{"compound": "free-standing (112)-oriented anatase TiO₂ film (I41/amd, 3 cation layers thick)", "system": "bare", "method": "PBEsol on r2SCAN+rVV10 geometries", "remark": "not checked against measurements; these methods wrongly put other TiO2 phases below rutile", "energy relative to the bulk rutile (P42/mnm) phase [meV per cation]": 448.8, "energy of the crystal that it was cut from relative to the bulk rutile (P42/mnm) phase [meV per cation]": -63.4}